Calculated properties

* wurtzite AlN [P63mc], Hf on Al's site next to Mg on Al's site, charge -1, spin 1/2, about Cs symmetry, nucleus: Al with 4 N at 1.89 to 1.93 Å, 2.98 Å from the atom with the most spin, mean of 2 alike: DD-PBE0 on HSE06 geometries ²⁷Al C$_Q$ -1.50 MHz, spin density integrated over the atom's Voronoi cell 0.123 electrons
* P vacancy with added F near the interface of Al$_2$O$_3$ on In-terminated InP(001), 2.0 Å inside InP from interface 1, the cation-terminated top InP (001) surface capped by Al$_2$O$_3$: r2SCAN (remark: one site in one model; includes a wider rearrangement of the stack; its depth differs with its charge; the same calculation in HSE06 missed its lab check) thermodynamic charge transition level ε(+2/0) referenced to the InP valence band maximum 0.10 eV
* A-La$_2$O$_3$, (F$_{\mathrm{O}}$ + Zr$_{\mathrm{La}}$) complex, charge +1, spin 1/2, on the O site with 6 La at a mean 2.73 Å, about C1 symmetry, nucleus: F with 5 La at 2.62 to 2.92 Å and 2 O at 2.95 to 3.00 Å, part of the defect, 3.32 Å from the atom with the most spin: r2SCAN on HSE06 geometries spin density integrated over the atom's Voronoi cell 0.004 electrons
* trimethylsilylated α-cristobalite SiO$_2$(101) (2.4 OSiMe3/nm², 2.4 OH/nm²), N atom (in a molecule with no bond to the surface; bonded to 2 H and N; accepting an H bond from O) of intact adsorbed N2H4, adsorbate coverage of 0.61 per nm²: PBEsol ΔSCF on r2SCAN+rVV10 geometries (remark: its lab check passed, but had no case like this; one of several forms of this termination) N 1s BE (vs. E$_{vac}$ of the adsorbate-free surface, one-point calibration to experiment) 404.98 eV
* As DB with three Ga back bonds near the HfO$_2$/(110) GaAs interface, 1.2 Å into the GaAs from interface 2, the lower (110) face of GaAs against HfO2, total charge 0, reaction: As• + H2O → As-OH + H: r2SCAN+rVV10 (remark: one path at one site in one model; the released atom ends up bonded, not free; an end point may not be fully relaxed; more than one step, with one saddle converged; not checked against measurements) relative energy of the transition state (zero: separated neutral dangling bond and H$_2$O gas molecule) 1.11 eV
* gallium interstitial in amorphous TiB$_2$, atom relaxed after insertion at the largest voids, unweighted mean over sites: PBEsol on r2SCAN geometries (remark: not checked against measurements; a learned potential made the glass; the glass settled further at some sites; an estimate, as the glass settled further at some sites) solution energy referenced to bulk Ga 0.47 eV
* gas-phase protolysis Cu(dmap)2 + N2H4 → Cu(NH2NH)(dmap) + Hdmap, Hdmap: 1-dimethylamino-2-propanol, dmap: 1-dimethylamino-2-propoxide: PW6B95-D3(BJ)//ωB97X-D3(BJ) (remark: the same calculation in ωB97M-V missed its lab check on transition metals' reaction enthalpies) H(products) − H(reactants) at 298 K 92.1 kJ mol⁻¹
* adsorbate-free Pd (111) facet, Si atom (bonded to N and 3 C) of intact adsorbed SiMe3(NMe2), adsorbate coverage of 0.95 per nm²: RPBE ΔSCF on r2SCAN+rVV10 geometries (remark: not checked against measurements) core-level Si 2p3/2 binding-energy shift (relative to Si bonded to N and 3 C in gaseous SiMe3(NMe2), after adding the adsorbate-free surface's work function) -0.06 eV
* second transition state of Hf-O bond rupture in the wet etching of HfO$_2$ by aqueous HF$_2$⁻ (cluster model Hf(OH)$_3$-OHf(OH)$_3$), 4 further explicit waters, etchant at 1 mol/L, a path on which the metal first binds the new group; at this point: Hf-F forms: B3LYP-D4/C-PCM Hf–O_LG distance (LG: leaving group) 2.204 Å, imaginary frequency magnitude 100 cm-1, incipient Hf–F bond length 2.928 Å, angle between the forming bond and the leaving-group bond 58 deg
* hydrogen interstitial in low-density a-InGaZnO$_4$ with a density of 5.53 g cm⁻³, simulation cell of 168 atoms, sample ID 4, Fermi level at the conduction band bottom, energies vs. ½H$_2$: HISS (remark: a learned potential made the glass; not checked against measurements) site-minimum formation energy, charge +1 -0.78 eV
* Ti$_3$SiC$_2$ [P6$_3$/mmc], vacancy-assisted Na migration, Si-site substitutional–vacancy pair, vacancy also on the Si site: RPBE on r2SCAN geometries (remark: the same calculation in r2SCAN missed its lab check) E$_a$ for diffusion at constant c$_v$ 0.87 eV
* isolated Co adatom on Al(111) with 25% Ru in the top layer: RPBE (remark: not checked against measurements; the adatom is metastable, as it's lower once it enters or rearranges the surface; functionals disagree on its spin; the added element's arrangement is assumed) activation energy for adatom exchange with a surface atom 0.139 eV
* BP [F$\bar{4}$3m], (111) cleavage, interlayer spacing 1.96 Å at the cut, B termination on one face and P on the other: r2SCAN (remark: on a k-mesh that may miss the band edges) calculated bandgap at a rigid opening displacement of 0.15 Å 1.39 eV, calculated bandgap at a rigid opening displacement of 0.3 Å 1.36 eV, calculated bandgap at a rigid opening displacement of 0.45 Å 1.31 eV, calculated bandgap at a rigid opening displacement of 0.53 Å 1.28 eV, calculated bandgap at a rigid opening displacement of 0.6 Å 1.24 eV, calculated bandgap at a rigid opening displacement of 0.8 Å 1.09 eV
* Nb-doped 2H-MoTe$_2$ (P63/mmc) with 2% of Mo sites substituted (2.6×10²⁰ cm⁻³), layered bulk, neutral dopants in a periodic supercell, undoped r2SCAN+rVV10 lattice parameters, without SOC: LAK on r2SCAN+rVV10 geometries (remark: not checked against measurements; the sampled k-points may miss some valleys) Fermi level position below the valence band maximum of the undoped host at the same hole concentration with a jellium background 0.081 eV
* the reaction Rh(acac)(cod)* → Rh(acac)* + cod* on Rh(211) precovered with 5.6 CH3 per nm², 1.78 nm² cell, acac: acetylacetonate, cod: 1,5-cyclooctadiene: RPBE//rev-vdW-DF2 (remark: the layer rearranges into a higher form than its reference, and a lower one may exist; a lower path may have been missed; DFT didn't follow the whole path) transition-state energy relative to the gas-phase reactant 6.53 eV
* GaAl$_3$P$_4$ [P$\bar{4}$3m], Sr$_{\mathrm{Al}}$, ordered alloy: DD-RSH-CAM (remark: this method missed its lab check on levels) 0–0 transition energy for electron capture starting from charge state 0 1.66 eV, reorganisation energy λ for electron capture by a centre of charge 0 0.24 eV, mean energy of the phonons coupled to electron capture by a center of charge 0 33 meV, classical nonradiative multiphonon (NMP) barrier for electron capture in charge state 0 2.07 eV, PL band maximum ħω_max for radiative capture of a CBM electron in charge state 0 1.42 eV, emission FWHM at 300 K for electron capture in charge state 0 0.28 eV
* gaseous NbF5(py), name: pentafluoro(pyridine)niobium: binary-encounter-Bethe (BEB) theory on G0W0 levels//ωB97X-D3(BJ) (remark: not checked against measurements) total electron ionization cross section at 100 eV 21.9 Å², total electron ionization cross section at 200 eV 19.0 Å², total electron ionization cross section at 500 eV 12.0 Å², total electron ionization cross section at 1000 eV 7.49 Å²
* SiF$_4$ precursor or reactant on an unpassivated β-Ga$_2$O$_3$(010) surface, coverage 0.73 per nm², reacted: split into SiF3 (on Ga and O) and F (on Ga), 1 Si-F bond opened: rev-vdW-DF2//r2SCAN+rVV10 (remark: not checked against measurements; the surface is metastable, as it has a lower form; other products may be lower) reactive adsorption energy E$_{ads}$ vs. gas-phase adsorbate (more negative = stronger binding) -2.14 eV
* amorphous multicomponent oxide with In, Ga and Zn cations in a mole ratio of 2:1:2, Zn atom (bonded to 4 O; 2.62 Å from the defect) at an O vacancy with one H 2.3 Å away (charge -1; as H on metal; the missing O was bonded to 2 In and 1 Zn; the metals nearest to the vacant site are In at 1.6 Å, In at 1.8 Å, Zn at 2.3 Å, Zn at 2.8 Å and Zn at 3.3 Å): r2SCAN (remark: such values missed their lab check; a learned potential made the glass; metals trap two of the electrons, and in HSE06 such forms are almost never as stable as charge +1) C_Q (e²qQ/h) of ⁶⁷Zn -14.0 MHz, electric-field-gradient (EFG) asymmetry η 0.58
* amorphous oxide of In and Ga in the atomic ratio 1:2, O atom (neighbours Ga at 1.84 Å (which has 4 O), Ga at 1.93 Å (5 O), Ga at 1.96 Å (3 O); 3.06 Å from the defect) at an O vacancy with one H 3.7 Å away (charge 0; as H on metal; the missing O was bonded to 3 Ga; the metals nearest to the vacant site are Ga at 1.8 Å, Ga at 1.9 Å, In at 2.7 Å, Ga at 2.9 Å and Ga at 3.8 Å): LAK on r2SCAN geometries (remark: not checked against measurements; a learned potential made the glass; this form is never the stable one in HSE06) contact hyperfine parameter for O-17 -67.0 MHz, oxygen-17 principal hyperfine parameter A of smallest magnitude -58.1 MHz, ¹⁷O HFC tensor principal value of intermediate magnitude -58.2 MHz, largest-magnitude principal component of the oxygen-17 hyperfine interaction -84.8 MHz
* Ge-Si bond oxidation by H$_2$O$_2$ + NH$_3$ in water (SiGe, cluster model GeH$_3$-SiH$_3$), 3 additional explicit water molecules, 1 M preassociated etchant, stepwise oxidation: ωB97M-V/C-PCM//B3LYP-D4 (remark: this method missed its lab check; the change with temperature is unreliable; ωB97M-V's barriers for Ge and SiGe are far above those from measured etch rates) lg(k/s⁻¹) per bond from Eyring theory at 80 °C and c(preassociated etchant) = 1 mol/L -0.9
* bilayer of GaSe-type GaInSe2 (Se-In-Ga-Se from the bottom) on SnSe2 with its upper layer shifted 7/12 of the cell's long diagonal from AbC CbbC stacking, bottom-to-top lettering, capital letters mark anions, one common strained lattice for all layers, AbC AccA registry at 1/3: r2SCAN+rVV10 (remark: not checked against measurements) energy relative to AbC AccA stacking 15.91 meV per unit cell, interlayer separation measured between the facing planes of atoms 3.260 Å, potential step ΔV (upper minus lower vacuum) 290.1 mV
* Al4 adsorbed on single-layer 1T-HfS$_2$, unreacted adsorbed state: r2SCAN+rVV10 (remark: this method missed its lab check; the flat form isn't level) energy of the non-flat (heaped or upright) geometry referenced to the flat-lying geometry -0.14 eV
* NiSi [Pnma], interstitial H paired with C sitting off-centre in the Ni vacancy, MnP-structured host, 96-site supercell, separation 3.95 Å, disjoint first-neighbour shells, local environment of C: 4 Si, 1 Ni and of H: 3 Ni, 1 Si: RPBE on rescaled r2SCAN geometries (remark: not checked against measurements; may include binding to the vacancy beside C; the interaction reaches far, so further shells and periodic images may matter) binding energy (positive for attraction) 0.113 eV
* the gas-phase ligand exchange In(C2H5)F2 + Zn(C2H5)2 → In(C2H5)2F + Zn(C2H5)F: transition-state theory with Eckart tunneling on r2SCAN-D4//ωB97X-D3(BJ) (remark: not checked against measurements; overstated, as the saddle lies below the reactants; the pair may be trapped as a complex) log10 k$_{HPL}$ at 100 °C (k in cm³/molecule/s) -9.6, log10 k$_{HPL}$ at 200 °C (k in cm³/molecule/s) -10.3, log10 k$_{HPL}$ at 300 °C (k in cm³/molecule/s) -11.2, log10 k$_{HPL}$ at 400 °C (k in cm³/molecule/s) -11.9
* hexagonal GaN, Re$_{\mathrm{Ga}}$, charge +3, spin 1/2, about Cs symmetry, nucleus: N with 1 Re at 1.88 Å and 3 Ga at 2.08 to 2.09 Å, 1.88 Å from the atom with the most spin: r2SCAN on HSE06 geometries (remark: in a test radical the isotropic part was over 25% off the all-electron value) isotropic hyperfine parameter A$_{iso}$ of ¹⁴N 1.93 MHz, axial part b of the ¹⁴N hyperfine interaction (A∥ = a$_{iso}$ + 2b) 3.93 MHz
* F on O's site in amorphous Ga-Zn oxide (Ga:Zn = 1:2), at an O site originally bonded to Zn at 1.96 Å, Zn at 1.97 Å, Zn at 1.99 Å, Zn at 2.00 Å: HSE06 (remark: a learned potential made the glass; not checked against measurements; one site in one model) Fermi level, counted upwards from the conduction band minimum, at which the ion takes two electrons and parts into a neutral O vacancy and a distant ion (charge +1) 0.26 eV
* thermal ALD of Pt on Pt(111) using sequential pulses of Pt(acac)2, O$_2$ and CH$_3$OH, doses: 10 Pa for 2 s then 100 Pa for 10 s then 100 Pa for 10 s, with 5 s purges, acac: acetylacetonate: a mean-field microkinetic model on r2SCAN+rVV10//rev-vdW-DF2 (worse than guessing on published processes) (remark: this model missed its lab check; depends on steps whose barriers are unknown; the model has no sink for the precursor's carbon, so any that stays limits growth; no growth of Pt, with solid C favoured; that may be false, as this functional puts deposition too far uphill) net growth per cycle (GPC) of Pt at 100 °C 0.0078 atoms/nm²
* Pca2₁ HfO$_2$ with Mg on 6.25% and W on 6.25% of the cation sites, no applied stress, Hf$_{28}$Mg$_2$W$_2$O$_{64}$ quasirandom supercell (one configuration), homogeneous reversal via polar-spacer layer interchange: r2SCAN+rVV10 volume per cation site at the transition state 34.70 Å3, calculated electronic band gap (at the transition state) 3.21 eV
* Cu(dmap)2 adsorbed on Al-terminated θ-CuAl2(001) precovered with 5.5 C2H5 per nm², 1.83 nm² cell, dmap: 1-dimethylamino-2-propoxide: optB88-vdW//rev-vdW-DF2 (remark: the same calculation in rev-vdW-DF2 missed its lab check on clean surfaces; the surface itself rearranges; the layer rearranges into a higher form than its reference, and a lower one may exist; an adsorbed state may be short-lived; it may split as it lands) adsorption energy (negative values indicate binding) -1.24 eV
* amorphous multicomponent oxide with In, Ga and Zn cations in a mole ratio of 1:3:2, O atom (bonded to 1 Ga and 3 Zn; 3.99 Å from the defect) at an O vacancy (charge 0; the missing O was bonded to 1 In and 2 Ga; nearest metals Ga at 1.8 Å, In at 1.8 Å, Ga at 2.8 Å, Ga at 3.3 Å and Zn at 3.3 Å): r2SCAN (remark: such values missed their lab check; a learned potential made the glass) ¹⁷O quadrupolar coupling constant C_Q 3.03 MHz, electric-field-gradient (EFG) asymmetry η 0.29
* ZrC [Fm$\bar{3}$m], pure shear stress on the (110) plane in the [1$\bar{1}$0] direction: RPBE (remark: the same calculation in r2SCAN missed its lab check; in r2SCAN an instability sets in before the peak) theoretical shear strength at the first true-stress peak 26.6 GPa